Ti4O5 [I4/m, tetragonal], +1% uniaxial strain parallel to [001]
functional: PBEsol+DMFT
largest long-lived d-shell local moment in the paramagnetic state: 0.173 μ_B
maximum equal-time d-shell moment: 1.436 μ_B
quasiparticle mass renormalisation: 1.365

Nb5CN4 [R-3m, rhombohedral], at a pressure of 15 GPa
functional: r2SCAN meta-GGA
V/N: 10 Å³ per atom

Ru3Ge [P6_3/mmc, hexagonal]
functional: TASK
calculated E_gap: 0.0 eV

BaAgCuBi2 [P4/nmm]
functional: DFT (PBEsol)
V/N: 26 Å³ per atom